Calculated properties

formula  space group  system  theory  remark  result
monoclinic hafnium oxide  -  Cu–C defect pair (Cu_i–C_O)  HSE06 hybrid DFT  the host may rearrange around C_O–Cu_i(+4); a level of C_O–Cu_i may be missing  (4+/0) charge transition level above the VBM 2.52 eV; (4+/0) charge transition level below the CBM 3.17 eV
Ta2B  I4/mcm  (110) surface, ending in Ta over 2 B  r2SCAN meta-GGA  -  electron work function 3.16 eV
monoclinic CH5ClNO3PZn  P21/c, no. 14  -  HSE06 hybrid DFT  -  calculated Eg (monolayer) 6.53 eV
(100)-oriented rutile magnesium fluoride surface  P42/mnm, no. 136  F-terminated, with Mg beneath, from the bulk band edges  HSE06 hybrid DFT  -  IP 11.59 eV
(112)-oriented tetragonal Ho3PON4 surface  I4/mcm, no. 140  terminated by half a plane of P2O2, with N beneath  r2SCAN meta-GGA  4f levels left out  calculated surface band gap 2.05 eV
(011)-oriented monoclinic Sb2F7 surface  P21/m, no. 11  terminated by half a plane of F, with half a plane of F and F beneath  r2SCAN+rVV10  -  directionally averaged tensile surface stress 0.1 N/m
(11-1)-oriented monoclinic DyK3As2S8 surface  C2/c, no. 15  terminated by half a plane of K, with K and S beneath, from the bulk band edges  HSE06 hybrid DFT  4f levels left out  EA 2.10 eV
CuAu-type In0.5Ga0.5P  -  P self-interstitial  r2SCAN with HSE06 band edges  -  N_unpaired (q = +1) 0.00; N_unpaired (q = 0) 1; N_unpaired (q = -1) 0.00
monoclinic CeNa2Sb2S6  C2/m, no. 12  Sb-on-Ce antisite, at the allowed chemical potentials that minimize its formation energy  r2SCAN+rVV10 with HSE06 band edges  further charges may be stable  E_f(q = +1, EF = E_VBM) -0.11 eV
Zr2I3Br  Pmn21  -  r2SCAN+rVV10  -  calculated smallest direct gap 0.48 eV; calculated electronic band gap Eg with SOC included 0.40 eV
(001)-oriented monoclinic CuNi3 surface  C2/m, no. 12  Ni-terminated, with Ni and Ni beneath  r2SCAN meta-GGA  -  electron work function 4.58 eV
orthorhombic indium(III) selenide (In2Se3)  Imm2, no. 44  Se-on-In antisite, at the allowed chemical potentials that minimize its formation energy  r2SCAN+rVV10 with HSE06 band edges  -  midgap formation energy 1.43 eV